DFT results

Q: What does GGA-PBEsol give for Zn substituting for Cu in CuPSe [Pnma] (1 in 8)?
A: The electronic DOS in a window of about ±0.4 eV centered on the Fermi energy is 0.211 states/eV per atom.

Q: What does HSE give for a neutral As monovacancy (VAs) in tetragonal ThAsS [P4/nmm] (24-atom cell) (remark: doubtful)?
A: The electronic DOS in a window of about ±0.4 eV centered on the Fermi energy is 0.311 states/eV per atom.

Q: What does optB88-vdW give for Ta2NbMoS8 [Pmm2]?
A: The electronic DOS in a window of about ±0.4 eV centered on the Fermi energy is 0.566 states/eV per atom.

Q: What does r²SCAN give for a neutral Cu vacancy in TaNi4Cu [F-43m] (24-atom cell)?
A: The electronic DOS in a window of about ±0.4 eV centered on the Fermi energy is 0.694 states/eV per atom.

Q: What does mBEEF give for monoclinic zirconium disilicide [P21/m]?
A: The electronic DOS in a window of about ±0.4 eV centered on the Fermi energy is 0.259 states/eV per atom.

Task: estimate the BEEF-vdW result for a neutral Mg vacancy (next to 4 Mg and 12 Zn) in Mg3AgZn8 [P3m1] (36-atom cell).
Answer: electronic DOS in a window of about ±0.4 eV centered on the Fermi energy 0.271 states/eV per atom

Q: What does BEEF-vdW give for IrPtCuAl [F-43m] (remark: doubtful)?
A: The electronic DOS in a window of about ±0.4 eV centered on the Fermi energy is 0.410 states/eV per atom.

Task: estimate the SG4 result for Zn on the Ga site (ZnGa) (12-fold site) in orthorhombic La3Ga3Al8 [Immm] (1 in 9).
Answer: electronic DOS in a window of about ±0.4 eV centered on the Fermi energy 0.345 states/eV per atom

Task: estimate the HSE result for orthorhombic La5AuSn2 [Pbam].
Answer: electronic DOS in a window of about ±0.4 eV centered on the Fermi energy 0.679 states/eV per atom

Task: estimate the r2SCAN+SOC result for a neutral Ag-on-Sn antisite in Ag5In2Sn [Pmmm] (32-atom cell) (remark: doubtful: the k-mesh, or the interpolation on it, may be too coarse).
Answer: electronic DOS in a window of about ±0.4 eV centered on the Fermi energy 0.301 states/eV per atom

Q: What does LDA give for Ga on the Ge site (GaGe) in tetragonal ZrCuGe [I4/mmm] (10% Ga)?
A: The electronic DOS in a window of about ±0.4 eV centered on the Fermi energy is 0.391 states/eV per atom.

Task: estimate the r2SCAN+rVV10 result for TiCu4 [I4/m].
Answer: electronic DOS in a window of about ±0.4 eV centered on the Fermi energy 0.522 states/eV per atom

Q: What does GGA-PBEsol give for hexagonal Hf2W10Mo9C21 [P-62m] (far pair)?
A: The electronic DOS in a window of about ±0.4 eV centered on the Fermi energy is 0.309 states/eV per atom.

Task: estimate the HSE result for neutral Sr on the Sn site (SrSn) (8-fold site) in monoclinic Sr5Au2Sn5 [C2/m] (36-atom cell) (remark: doubtful: a label or description may not fit the structure that was computed).
Answer: electronic DOS in a window of about ±0.4 eV centered on the Fermi energy 0.384 states/eV per atom

Task: estimate the r²SCAN result for Co substituting for Pt in PtAgCu2 [R-3m] (25% Co).
Answer: electronic DOS in a window of about ±0.4 eV centered on the Fermi energy 0.383 states/eV per atom, spin polarization near the Fermi level -15.76 %, total magnetic moment per cell 1.81 μB and maximum spin magnetic moment on a single atom 2.030 μB

Q: What does GGA-PBEsol give for Fe on the Mn site (FeMn) in tetragonal SrMnP [P4/nmm] (1 in 8)?
A: The electronic DOS in a window of about ±0.4 eV centered on the Fermi energy is 0.727 states/eV per atom, the spin polarization near the Fermi level is -31.05 % and the maximum spin magnetic moment on a single atom is 1.613 μB.

Task: estimate the r2SCAN+SOC result for neutral In on the Sn site (InSn) (4-fold site) in tetragonal La2Rh4InSn3 [P-4m2] (30-atom cell).
Answer: electronic DOS in a window of about ±0.4 eV centered on the Fermi energy 0.694 states/eV per atom

Q: What does r²SCAN give for Cd on the Al site (CdAl) (5-fold site) in orthorhombic Ba2MgAl3Ge4 [C222] (1 in 9)?
A: The electronic DOS in a window of about ±0.4 eV centered on the Fermi energy is 0.255 states/eV per atom.

Task: estimate the HISS result for a neutral Ga monovacancy (VGa) (next to 4 Al, 6 Ga and 2 Y) in orthorhombic YGa4Al [Pmma] (48-atom cell).
Answer: electronic DOS in a window of about ±0.4 eV centered on the Fermi energy 0.299 states/eV per atom

Task: estimate the GGA-PBEsol result for Ga on the Al site (GaAl) in tetragonal Ti2WAl [P4/mmm] (1 in 8).
Answer: electronic DOS in a window of about ±0.4 eV centered on the Fermi energy 0.659 states/eV per atom

Task: estimate the HSE result for Hf3Zr3GaBi2 [P-62m].
Answer: electronic DOS in a window of about ±0.4 eV centered on the Fermi energy 0.306 states/eV per atom, Voigt–Reuss–Hill shear modulus 63.43 GPa, Hill-averaged Young's modulus 160.5 GPa, elastic constant C11 209.3 GPa, elastic constant C12 81.02 GPa and elastic constant C13 74.06 GPa

Task: estimate the OFR2 result for Cd on the In site (CdIn) in cubic UNi4In [F-43m] (1 in 4) (remark: doubtful).
Answer: electronic DOS in a window of about ±0.4 eV centered on the Fermi energy 1.341 states/eV per atom, spin polarization near the Fermi level 25.52 % and total magnetic moment per cell 3.709 μB

Task: estimate the optB88-vdW result for Ge substituting for Bi in Ag4BiSb [F-43m] (1 in 4).
Answer: electronic DOS in a window of about ±0.4 eV centered on the Fermi energy 0.402 states/eV per atom

Q: What does HSE give for Sn4Si2Ge5N [P1] (middle pair)?
A: The electronic DOS in a window of about ±0.4 eV centered on the Fermi energy is 0.170 states/eV per atom.